Computed values

With HSE06 hybrid DFT, we obtain for iron at the gallium position next to interstitial nitrogen in wurtzite gallium nitride (charge -1, spin 3/2, about Cs symmetry, nucleus: Ga with 4 N at 1.92 to 1.96 Å, 3.06 Å from the atom with the most spin, mean of 2 alike) (remark: the isotropic part lacks core polarization) a principal ⁶⁹Ga hyperfine value (smallest in size) of 6.47 MHz, a principal ⁶⁹Ga hyperfine value (middle in size) of 7.34 MHz and a principal ⁶⁹Ga hyperfine value (largest in size) of 9.51 MHz. With HSE06 hybrid DFT, we obtain for O on As's site next to Si on Ga's site in zinc-blende GaAs [F-43m] (charge -1, spin 1/2, about Cs symmetry, nucleus: Ga with 3 As at 2.53 to 2.69 Å and 1 Ga at 2.84 Å, with the most spin, mean of 2 alike) (remark: this charge is never the stable one; the isotropic part lacks core polarization) a principal ⁶⁹Ga hyperfine value (smallest in size) of 2575 MHz, a principal ⁶⁹Ga hyperfine value (middle in size) of 2592 MHz and a principal ⁶⁹Ga hyperfine value (largest in size) of 2635 MHz. Calculations on platinum at the gallium position in 3C-gallium phosphide (charge +1, spin 1, about Cs symmetry, nucleus: Ga with 4 P at 2.35 to 2.38 Å, 3.86 Å from the atom with the most spin, mean of 2 alike) with HSE06 hybrid DFT (remark: the ground state is unsure; rough, as it's sensitive to the k-mesh; the isotropic part lacks core polarization) yield a principal ⁶⁹Ga hyperfine value (smallest in size) of 22.5 MHz, a principal ⁶⁹Ga hyperfine value (middle in size) of 23.2 MHz and a principal ⁶⁹Ga hyperfine value (largest in size) of 34.0 MHz. With HSE06 hybrid DFT, we obtain for gallium at the aluminum position next to nitrogen at the oxygen position in alpha-alumina [R-3c] (charge 0, spin 1/2, about C1 symmetry, nucleus: Ga with 1 N at 1.89 Å and 5 O at 1.90 to 2.09 Å, part of the defect, 1.89 Å from the atom with the most spin) (remark: the isotropic part lacks core polarization) a principal ⁶⁹Ga hyperfine value (smallest in size) of -77.6 MHz, a principal ⁶⁹Ga hyperfine value (middle in size) of -89.9 MHz and a principal ⁶⁹Ga hyperfine value (largest in size) of -90.5 MHz. With HSE06 hybrid DFT, we obtain for technetium at the gallium position in IGZO (InGaZnO4) [P2/m] (Ga and Zn ordered in rows, charge 0, spin 2, about Cs symmetry, nucleus: Ga with 5 O at 1.84 to 2.23 Å, 3.41 Å from the atom with the most spin, mean of 2 alike) (remark: the isotropic part lacks core polarization) a principal ⁶⁹Ga hyperfine value (smallest in size) of 28.4 MHz, a principal ⁶⁹Ga hyperfine value (middle in size) of 29.0 MHz and a principal ⁶⁹Ga hyperfine value (largest in size) of 32.4 MHz. Calculations on beryllium at the gallium position next to magnesium at the gallium position in monoclinic gallium oxide (charge -1, spin 1/2, on the Ga site with 4 O at a mean 1.84 Å and the Ga site with 6 O at a mean 2.00 Å, about C1 symmetry, nucleus: Ga with 4 O at 1.83 to 1.86 Å, 3.36 Å from the atom with the most spin) with HSE06 hybrid DFT (remark: the isotropic part lacks core polarization) yield a principal ⁶⁹Ga hyperfine value (smallest in size) of -9.08 MHz, a principal ⁶⁹Ga hyperfine value (middle in size) of -10.4 MHz and a principal ⁶⁹Ga hyperfine value (largest in size) of -10.5 MHz.